DFT results

compound	space group	case	functional	result
V6Au	R-3	recoil-free γ-ray resonance absorption by gold-197	r²SCAN	nuclear quadrupole splitting of Au 0.40 mm/s; main component V_zz of the EFG tensor at Au 3.73 ×10²¹ V/m²; asymmetry parameter η of the Au EFG tensor 0.00
Zr3Ru2Ir	P4/mmm	recoil-free γ-ray resonance absorption by iridium-193	r²SCAN	nuclear quadrupole splitting of Ir -1.25 mm/s; main component V_zz of the EFG tensor at Ir -8.09 ×10²¹ V/m²; asymmetry parameter η of the Ir EFG tensor 0.00
Ni5Ir	Amm2	193Ir Mössbauer spectrum	r²SCAN	nuclear quadrupole splitting of Ir -1.11 mm/s; main component V_zz of the EFG tensor at Ir -7.18 ×10²¹ V/m²; asymmetry parameter η of the Ir EFG tensor 0.04
Pd3AuP8	R-3	recoil-free γ-ray resonance absorption by gold-197	r²SCAN	nuclear quadrupole splitting of Au -0.10 mm/s; main component V_zz of the EFG tensor at Au -0.95 ×10²¹ V/m²; asymmetry parameter η of the Au EFG tensor 0.00
NaSrAuSe2	P2/c	recoil-free γ-ray resonance absorption by gold-197	r²SCAN+rVV10	nuclear quadrupole splitting of Au -5.37 mm/s; main component V_zz of the EFG tensor at Au -50.6 ×10²¹ V/m²; asymmetry parameter η of the Au EFG tensor 0.06
Zr4AuN2	Cmcm	recoil-free γ-ray resonance absorption by gold-197	r²SCAN	nuclear quadrupole splitting of Au 3.16 mm/s; main component V_zz of the EFG tensor at Au 29.1 ×10²¹ V/m²; asymmetry parameter η of the Au EFG tensor 0.38
IrSe2F	R3m	recoil-free γ-ray resonance absorption by iridium-193	r²SCAN+rVV10	nuclear quadrupole splitting of Ir 2.80 mm/s; main component V_zz of the EFG tensor at Ir 18.1 ×10²¹ V/m²; asymmetry parameter η of the Ir EFG tensor 0.00
IrTe8I5	P-1	recoil-free γ-ray resonance absorption by iridium-193	r²SCAN+rVV10	nuclear quadrupole splitting of Ir 0.66 mm/s; main component V_zz of the EFG tensor at Ir 3.99 ×10²¹ V/m²; asymmetry parameter η of the Ir EFG tensor 0.67
Ni3IrGa2	P2/m	193Ir Mössbauer spectrum	r²SCAN	nuclear quadrupole splitting of Ir -1.07 mm/s; main component V_zz of the EFG tensor at Ir -6.87 ×10²¹ V/m²; asymmetry parameter η of the Ir EFG tensor 0.28
La4RhSn	P21/m	119Sn Mössbauer spectrum	r²SCAN	nuclear quadrupole splitting of Sn 0.71 mm/s; main component V_zz of the EFG tensor at Sn -7.97 ×10²¹ V/m²; asymmetry parameter η of the Sn EFG tensor 0.71
Au4SiP8	I41/a	recoil-free γ-ray resonance absorption by gold-197	r²SCAN	nuclear quadrupole splitting of Au 4.31 mm/s; main component V_zz of the EFG tensor at Au 40.6 ×10²¹ V/m²; asymmetry parameter η of the Au EFG tensor 0.07
LaIrPt	Imma	recoil-free γ-ray resonance absorption by iridium-193	r²SCAN	nuclear quadrupole splitting of Ir -3.29 mm/s; main component V_zz of the EFG tensor at Ir -21.3 ×10²¹ V/m²; asymmetry parameter η of the Ir EFG tensor 0.03
Y2IrPtSi4	Amm2	recoil-free γ-ray resonance absorption by iridium-193	r²SCAN	nuclear quadrupole splitting of Ir 0.48 mm/s; main component V_zz of the EFG tensor at Ir 3.05 ×10²¹ V/m²; asymmetry parameter η of the Ir EFG tensor 0.28
La4PtSn	P21/m	recoil-free γ-ray resonance absorption by tin-119	r²SCAN	nuclear quadrupole splitting of Sn 0.80 mm/s; main component V_zz of the EFG tensor at Sn -9.07 ×10²¹ V/m²; asymmetry parameter η of the Sn EFG tensor 0.64
NiIr	C2/m	193Ir Mössbauer spectrum	r²SCAN	nuclear quadrupole splitting of Ir 1.05 mm/s; main component V_zz of the EFG tensor at Ir 6.21 ×10²¹ V/m²; asymmetry parameter η of the Ir EFG tensor 0.78
Mo6Ni3IrN2	P21	recoil-free γ-ray resonance absorption by iridium-193	r²SCAN	nuclear quadrupole splitting of Ir 0.24 mm/s; main component V_zz of the EFG tensor at Ir 1.47 ×10²¹ V/m²; asymmetry parameter η of the Ir EFG tensor 0.68
Ni2Ir	C2/m	recoil-free γ-ray resonance absorption by iridium-193	r²SCAN	nuclear quadrupole splitting of Ir -0.43 mm/s; main component V_zz of the EFG tensor at Ir -2.70 ×10²¹ V/m²; asymmetry parameter η of the Ir EFG tensor 0.47
RhAu4	I4/m	197Au Mössbauer spectrum	r²SCAN	nuclear quadrupole splitting of Au 0.23 mm/s; main component V_zz of the EFG tensor at Au 1.95 ×10²¹ V/m²; asymmetry parameter η of the Au EFG tensor 0.93
Ni2AuGe4	R-3m	recoil-free γ-ray resonance absorption by gold-197	r²SCAN	nuclear quadrupole splitting of Au -2.62 mm/s; main component V_zz of the EFG tensor at Au -24.7 ×10²¹ V/m²; asymmetry parameter η of the Au EFG tensor 0.00
VCoIr	P63/mmc	recoil-free γ-ray resonance absorption by iridium-193	r²SCAN	nuclear quadrupole splitting of Ir -2.32 mm/s; main component V_zz of the EFG tensor at Ir -15.1 ×10²¹ V/m²; asymmetry parameter η of the Ir EFG tensor 0.00
FeCoIr	I4mm	recoil-free γ-ray resonance absorption by iridium-193	r²SCAN	nuclear quadrupole splitting of Ir 0.46 mm/s; main component V_zz of the EFG tensor at Ir 2.96 ×10²¹ V/m²; asymmetry parameter η of the Ir EFG tensor 0.00
BaIr2Ga2B	P4/mmm	193Ir Mössbauer spectrum	r²SCAN	nuclear quadrupole splitting of Ir 3.22 mm/s; main component V_zz of the EFG tensor at Ir 20.8 ×10²¹ V/m²; asymmetry parameter η of the Ir EFG tensor 0.16
CaIr4P3	P4/mmm	recoil-free γ-ray resonance absorption by iridium-193	r²SCAN	nuclear quadrupole splitting of Ir 0.80 mm/s; main component V_zz of the EFG tensor at Ir 4.67 ×10²¹ V/m²; asymmetry parameter η of the Ir EFG tensor 0.84
PdCu3Au3	R-3	recoil-free γ-ray resonance absorption by gold-197	r²SCAN	nuclear quadrupole splitting of Au 0.23 mm/s; main component V_zz of the EFG tensor at Au 1.96 ×10²¹ V/m²; asymmetry parameter η of the Au EFG tensor 0.82
Y2AuZn16	R3m	recoil-free γ-ray resonance absorption by gold-197	r²SCAN	nuclear quadrupole splitting of Au -0.68 mm/s; main component V_zz of the EFG tensor at Au -6.43 ×10²¹ V/m²; asymmetry parameter η of the Au EFG tensor 0.00
BaAu2Al3	Cmcm	recoil-free γ-ray resonance absorption by gold-197	r²SCAN	nuclear quadrupole splitting of Au -0.67 mm/s; main component V_zz of the EFG tensor at Au -6.19 ×10²¹ V/m²; asymmetry parameter η of the Au EFG tensor 0.40
Ba3ScIr2O9	P-3m1	recoil-free γ-ray resonance absorption by iridium-193	r²SCAN	nuclear quadrupole splitting of Ir 0.02 mm/s
La2CuAu	P21/m	197Au Mössbauer spectrum	r²SCAN	nuclear quadrupole splitting of Au 2.33 mm/s; main component V_zz of the EFG tensor at Au 21.9 ×10²¹ V/m²; asymmetry parameter η of the Au EFG tensor 0.01
La3Cu2Au	P-3m1	recoil-free γ-ray resonance absorption by gold-197	r²SCAN	nuclear quadrupole splitting of Au 0.12 mm/s; main component V_zz of the EFG tensor at Au 1.11 ×10²¹ V/m²; asymmetry parameter η of the Au EFG tensor 0.00
Y4MgIr	F-43m	recoil-free γ-ray resonance absorption by iridium-193	r²SCAN	nuclear quadrupole splitting of Ir 4.48 mm/s; main component V_zz of the EFG tensor at Ir 29.1 ×10²¹ V/m²; asymmetry parameter η of the Ir EFG tensor 0.00
Mg2Au2Zn	Immm	recoil-free γ-ray resonance absorption by gold-197	r²SCAN	nuclear quadrupole splitting of Au 2.74 mm/s; main component V_zz of the EFG tensor at Au 23.6 ×10²¹ V/m²; asymmetry parameter η of the Au EFG tensor 0.76
Ir4SiP	P4/mmm	recoil-free γ-ray resonance absorption by iridium-193	r²SCAN	nuclear quadrupole splitting of Ir 0.49 mm/s; main component V_zz of the EFG tensor at Ir 2.77 ×10²¹ V/m²; asymmetry parameter η of the Ir EFG tensor 0.96